DFT results

[r2SCAN+U] beta-manganese dioxide: electrons per atom (filled shells, Mn 3d) = 4.7, band centre from the valence band top (filled shells, Mn 3d) = -4.42 eV, electrons per atom (filled shells, O 2p) = 4.9, band centre from the valence band top (filled shells, O 2p) = -3.42 eV
[r2SCAN] monoclinic ordered In0.5GaAl0.5O3 (C2/c): mean electron mass = 0.30 m_e
[r2SCAN] tetragonal LaRuAsF (P4/nmm): mean Bader charge (La) = 1.87 e, mean Bader charge (Ru) = -0.38 e, mean Bader charge (As) = -0.63 e, mean Bader charge (F) = -0.86 e
[r2SCAN+U] clinopyroxene CaFeSi2O6: field gradient Vzz (Si) = -4.56 ×10²¹ V/m², field gradient's asymmetry (Si) = 0.49
[r2SCAN+rVV10 shifted to the HSE06 gap] rhombohedral Pm3TmS6 (R-3) (remark: 4f levels left out): onset of direct absorption at 1 per μm = 3.62 eV, theoretical onset above band gap = 0.07 eV, onset of direct absorption at 10 per μm = 3.87 eV, direct absorption at 589 nm = 0.00 per μm, efficiency of an ideal solar cell 0.5 μm thick by direct absorption = 0.7 %
[r2SCAN+U] monoclinic MnFeF4 (P21/c): nearest neighbours (Fe–F) = 2.01 Å, nearest neighbours (Mn–F) = 2.09 Å
[r2SCAN+rVV10] orthorhombic GeAs2Te4 (Pnma): mean electron mass = 0.37 m_e
[r2SCAN] Na4AgPd3O8 (C2/m): electron density of states mass = 11 m_e, effective density of conduction states at 300 K = 9.7e+20 per cm³, distance to the next conduction band of its spin = 0.24 eV, hole mass = 2.8 m_e, hole density of states mass = 4.8 m_e, effective density of valence states at 300 K = 2.6e+20 per cm³
[r2SCAN] monoclinic Zr2Ir2BiSb (Pm): electron density of states mass = 0.22 m_e, effective density of conduction states at 300 K = 2.6e+18 per cm³, distance to the next conduction band = 0.37 eV, hole mass = 0.59 m_e, hole density of states mass = 1.7 m_e, effective density of valence states at 300 K = 5.4e+19 per cm³
[r2SCAN+rVV10] orthorhombic SrZn2Bi2 (Fmmm): mean Bader charge (Sr) = 1.43 e, mean Bader charge (Zn) = -0.08 e, mean Bader charge (Bi) = -0.63 e
[r2SCAN] Gd3AlS6 (Cmc21): mean electron mass = 2.10 m_e
[r2SCAN] orthorhombic MgGaRhO4 (Imma): mean Bader basin volume (Mg) = 4.4 Å³, mean Bader basin volume (Ga) = 9.0 Å³, mean Bader basin volume (Rh) = 11.5 Å³, mean Bader basin volume (O) = 12.1 Å³
[r2SCAN+rVV10] orthorhombic Cs2LiCrS4 (Fddd): resistivity times mean free path along worst axis = 202 ×10⁻¹⁶ Ω m², spin polarisation of current = 100 %
[r2SCAN] tetragonal Mg3In13 (P4/mmm): electrons per atom (filled shells, In 5s) = 1.3, band centre from the Fermi level (filled shells, In 5s) = -4.80 eV, electrons per atom (filled shells, In 5p) = 2.0, band centre from the Fermi level (filled shells, In 5p) = -3.50 eV
[r2SCAN+rVV10] monoclinic PtIrSe4 (P2/m): mean interband ε2 from 800 to 2500 nm = 21
[r2SCAN+U+rVV10] monoclinic NiTeI2 (P21/m): nearest neighbours (Ni–Te) = 2.69 Å, nearest neighbours (Ni–I) = 2.70 Å, nearest neighbours (Te–I) = 2.72 Å
[r2SCAN] orthorhombic TiFeSn (Pnma): elastic constant (C11) = 124 GPa, elastic constant (C12) = 58.7 GPa, elastic constant (C13) = 64.3 GPa, elastic constant (C22) = 211 GPa, elastic constant (C23) = 89.6 GPa, elastic constant (C33) = 208 GPa
[r2SCAN+U] monoclinic MgVSi2O6 (C2/c): gap slope with pressure = -7.3 meV/GPa, theoretical gap slope with log volume = 0.90 eV, theoretical least direct gap slope with log volume = 0.92 eV, log moment slope with log volume = 0.21, hydrostatic bulk modulus = 122 GPa
[r2SCAN] tetragonal YPt2CuGa (I-4m2): nearest neighbours (Pt–Cu) = 2.57 Å, nearest neighbours (Pt–Ga) = 2.57 Å, nearest neighbours (Y–Pt) = 3.00 Å
[r2SCAN] SrPtGe (P-6m2): mean Bader charge (Sr) = 1.44 e, mean Bader charge (Pt) = -1.29 e, mean Bader charge (Ge) = -0.15 e
[r2SCAN + spin-orbit coupling] HgUO4 (Cmmm): valence spin splitting = 0.00 meV, valence spin splitting coefficient α = 0.00 eV Å, conduction spin splitting = 0.00 meV, conduction spin splitting coefficient α = 0.00 eV Å
[r2SCAN] Sc3RhGa2 (P4/mmm): states at the Fermi level per eV per atom of its element (Sc 3d) = 0.46, states at the Fermi level per eV per atom of its element (Rh 4d) = 0.60, states at the Fermi level per eV per atom of its element (Ga 4s) = 0.034, states at the Fermi level per eV per atom of its element (Ga 4p) = 0.20
[r2SCAN+rVV10] triclinic C24H16F4N2O4 (P-1): distance to the next valence band = 0.00 eV
[r2SCAN] orthorhombic Mg14CoGa (Amm2): states at the Fermi level per eV per atom of its element (Co 3d) = 0.51, states at the Fermi level per eV per atom of its element (Ga 4s) = 0.082, states at the Fermi level per eV per atom of its element (Ga 4p) = 0.42
[r2SCAN+rVV10] monoclinic Hg3ZrSe2Br6 (P21/c): theoretical least direct gap = 2.60 eV, theoretical band gap with spin-orbit coupling = 2.35 eV
[r2SCAN+rVV10] monoclinic NaGeVS3 (P21/m): energy of formation = -1.00 eV/atom
[r2SCAN] tetragonal TaVRu (I4mm): mean interband ε2 from 800 to 2500 nm = 47
[r2SCAN+U+rVV10] monoclinic FeAl2Cl8 (C2/m): volume = 25.3 Å³/atom
[r2SCAN] orthorhombic LaGa4 (Imma): absorption of a small sphere in water (400 to 700 nm) = 11 μm²/μm³, absorption of a small sphere in water (700 to 1350 nm) = 2.6 μm²/μm³
[r2SCAN] orthorhombic La2Pt4Ga3 (Cmce): unscreened plasma energy of free electrons = 2.89 eV, least unscreened plasma energy over polarisations = 2.53 eV, lowest plasmon = 13.74 eV, plasmonic quality −ε1/ε2 at 633 nm = 0.06, sunlight absorbed by an opaque piece = 42 %, daylight through a 10 nm film = 29 %
[r2SCAN] monoclinic Ca3CuRhO6 (C2/c): elastic constant (C11) = 176 GPa, elastic constant (C12) = 95.7 GPa, elastic constant (C13) = 83.1 GPa, elastic constant (C22) = 175 GPa, elastic constant (C23) = 63.3 GPa, elastic constant (C33) = 228 GPa
[r2SCAN+rVV10] triclinic KOs2O8 (P-1): mean Bader charge (K) = 0.91 e, mean Bader charge (Os) = 2.72 e, mean Bader charge (O) = -0.79 e